With harmonic transition-state theory on r2SCAN+rVV10//rev-vdW-DF2, we obtain for the surface reaction cyclo[CH₂CH₂CH₂CHCHCH](ads) → chd(ads) + H(ads) on Rh(111) (chd: 1,3-cyclohexadiene) (remark: the same calculation in rev-vdW-DF2 missed its lab check on barriers; the slab's lower magnetic state isn't used) a log10 of the forward rate coefficient in s⁻¹ at 200 °C of 8.8, a log10 of the forward rate coefficient in s⁻¹ at 300 °C of 9.5, a log10 of the forward rate coefficient in s⁻¹ at 400 °C of 10.0 and a common logarithm of the rate constant of the back reaction in s⁻¹ per site, at 300 °C and unit coverages of 6.3.

With harmonic transition-state theory on r2SCAN+rVV10//rev-vdW-DF2, we obtain for CHCHC(ads) → CHC(ads) + CH(ads) on Ru(0001) (remark: the same calculation in rev-vdW-DF2 missed its lab check on barriers) a log10 of the forward rate coefficient in s⁻¹ at 200 °C of 4.4, a log10 of the forward rate coefficient in s⁻¹ at 300 °C of 6.0, a log10 of the forward rate coefficient in s⁻¹ at 400 °C of 7.2 and a common logarithm of the rate constant of the back reaction in s⁻¹ per site, at 300 °C and unit coverages of 1.6.

Calculations on AlBr₂I* -> AlBr₂* + I* on γ-TiAl(110) with Al termination with harmonic transition-state theory on rev-vdW-DF2 (remark: this method missed its lab check on barriers; the saddle is mainly another motion than the bond's breaking) yield a log10 of the forward rate coefficient in s⁻¹ at 200 °C of 11.7, a log10 of the forward rate coefficient in s⁻¹ at 300 °C of 11.8, a log10 of the forward rate coefficient in s⁻¹ at 400 °C of 11.9, a common logarithm of the rate constant of the back reaction in s⁻¹ per site, at 300 °C and unit coverages of 11.3 and a log10 of the reaction probability per incident gas molecule at 300 °C of 0.0.

Calculations on the reaction MoO2Cl2* → MoO2Cl* + Cl* on Mo(110) precovered with 8.0 Cl per nm² (1.12 nm² cell) with harmonic transition-state theory on optB88-vdW//rev-vdW-DF2 (remark: the same calculation in rev-vdW-DF2 missed its lab check on clean surfaces' barriers; the layer rearranges into a higher form than its reference, and a lower one may exist; may be too fast, as any rise to the separated fragments isn't counted) yield a log10 of the forward rate coefficient in s⁻¹ at 200 °C of 7.9, a log10 of the forward rate coefficient in s⁻¹ at 300 °C of 8.7, a log10 of the forward rate coefficient in s⁻¹ at 400 °C of 9.3 and a log10 of the reactive uptake coefficient at 300 °C, excluding site blocking by the layer of 0.0.

Calculations on the SiF₃_ads → SiF₂_ads + F_ads step on the Ru/Si-terminated surface of CsCl-type RuSi(110) with harmonic transition-state theory on optB88-vdW//rev-vdW-DF2 (remark: the same calculation in rev-vdW-DF2 missed its lab check on barriers) yield a log10 of the forward rate coefficient in s⁻¹ at 200 °C of 4.2, a log10 of the forward rate coefficient in s⁻¹ at 300 °C of 5.7, a log10 of the forward rate coefficient in s⁻¹ at 400 °C of 6.7 and a common logarithm of the rate constant of the back reaction in s⁻¹ per site, at 300 °C and unit coverages of 10.4.

With harmonic transition-state theory on r2SCAN+rVV10//rev-vdW-DF2, we obtain for CF₃C(O)CC(CF₃)O(ads) → CF₂C(O)CC(CF₃)O(ads) + F(ads) on Al-terminated θ-phase CuAl₂(001) (remark: the same calculation in rev-vdW-DF2 missed its lab check on barriers) a log10 of the forward rate coefficient in s⁻¹ at 200 °C of 12.1, a log10 of the forward rate coefficient in s⁻¹ at 300 °C of 12.2, a log10 of the forward rate coefficient in s⁻¹ at 400 °C of 12.2 and a common logarithm of the rate constant of the back reaction in s⁻¹ per site, at 300 °C and unit coverages of -1.8.

Calculations on NH₃* + I* → NH₂* + HI* on IrAl(110) (Al/Ir termination) with harmonic transition-state theory on rev-vdW-DF2 (remark: this method missed its lab check on barriers) yield a base-10 logarithm of the per-site forward rate constant in s⁻¹ at 200 °C and unit coverages of -4.7, a base-10 logarithm of the per-site forward rate constant in s⁻¹ at 300 °C and unit coverages of -1.8, a base-10 logarithm of the per-site forward rate constant in s⁻¹ at 400 °C and unit coverages of 0.2 and a common logarithm of the rate constant of the back reaction in s⁻¹ per site, at 300 °C and unit coverages of 11.5.

Calculations on the reaction Ir(cod)(Cp)* + O* → Ir(cod)* + cyclo[CH(O)CHCHCHCH]* on Ir(111) (cod: 1,5-cyclooctadiene) with harmonic transition-state theory on RPBE//rev-vdW-DF2 (remark: the path may rise further; only an estimate, as no saddle converged) yield a base-10 logarithm of the per-site forward rate constant in s⁻¹ at 200 °C and unit coverages of -8.1, a base-10 logarithm of the per-site forward rate constant in s⁻¹ at 300 °C and unit coverages of -4.4, a base-10 logarithm of the per-site forward rate constant in s⁻¹ at 400 °C and unit coverages of -1.7 and a common logarithm of the rate constant of the back reaction in s⁻¹ per site, at 300 °C and unit coverages of -19.1.

With harmonic transition-state theory on r2SCAN+rVV10//rev-vdW-DF2, we obtain for SiI₃CH₃(ads) → CH₃(ads) + SiI₃(ads) on C54-phase TiSi₂(111) with Si termination (remark: the same calculation in rev-vdW-DF2 missed its lab check on barriers; only an estimate, as no saddle converged) a log10 of the forward rate coefficient in s⁻¹ at 200 °C of -1.8, a log10 of the forward rate coefficient in s⁻¹ at 300 °C of 0.9, a log10 of the forward rate coefficient in s⁻¹ at 400 °C of 2.8, a common logarithm of the rate constant of the back reaction in s⁻¹ per site, at 300 °C and unit coverages of -3.1 and a log10 of the reaction probability per incident gas molecule at 300 °C of -11.0.

With harmonic transition-state theory on r2SCAN+rVV10//rev-vdW-DF2, we obtain for the reaction Mo((CH3)3CNH)((CH3)3CN)(NH3)* → Mo((CH3)3CN)(NH3)* + (CH3)3CNH* on Mo/N-terminated β-Mo2N(001) (remark: the same calculation in rev-vdW-DF2 missed its lab check on barriers; the program warned about an electronic state) a log10 of the forward rate coefficient in s⁻¹ at 200 °C of 0.7, a log10 of the forward rate coefficient in s⁻¹ at 300 °C of 2.9, a log10 of the forward rate coefficient in s⁻¹ at 400 °C of 4.4 and a common logarithm of the rate constant of the back reaction in s⁻¹ per site, at 300 °C and unit coverages of 8.8.

With harmonic transition-state theory on optB88-vdW//rev-vdW-DF2, we obtain for the reaction Al(CH3)3F* → Al(CH3)3* + F* on Al-terminated Al3Ti(110) (remark: the same calculation in rev-vdW-DF2 missed its lab check on barriers) a log10 of the forward rate coefficient in s⁻¹ at 200 °C of 3.7, a log10 of the forward rate coefficient in s⁻¹ at 300 °C of 5.2, a log10 of the forward rate coefficient in s⁻¹ at 400 °C of 6.2 and a common logarithm of the rate constant of the back reaction in s⁻¹ per site, at 300 °C and unit coverages of 8.2.

With harmonic transition-state theory on optB88-vdW//rev-vdW-DF2, we obtain for TiNI₃* dissociation into TiI₃* and N* on the N/Ti-terminated TiN(100) surface (remark: the same calculation in rev-vdW-DF2 missed its lab check on barriers) a log10 of the forward rate coefficient in s⁻¹ at 200 °C of -19.2, a log10 of the forward rate coefficient in s⁻¹ at 300 °C of -13.5, a log10 of the forward rate coefficient in s⁻¹ at 400 °C of -9.4 and a common logarithm of the rate constant of the back reaction in s⁻¹ per site, at 300 °C and unit coverages of 8.7.